DFT results

crystal	symmetry	functional	result
VGeO4	Pmmn	r²SCAN	directionally averaged hole effective mass (harmonic mean) 3.858 m₀; largest atomic spin magnetic moment 0.880 Bohr magnetons; relative energy vs. I41md ordering 2.030 meV atom⁻¹
tetragonal lithium magnesium aluminum selenide LiMg₂AlSe₄	I4̄, #82	r²SCAN	electron band mass 0.23 m₀
rhombohedral Sn₂Pb₃S₃Te₂	R3m, #160	PET-OMAD-S (machine-learned potential)	incompressibility 47 GPa
trigonal ordered Sr₀.₂₅Ca₀.₇₅Au	P3m1, #156	HSE06	incompressibility 27 GPa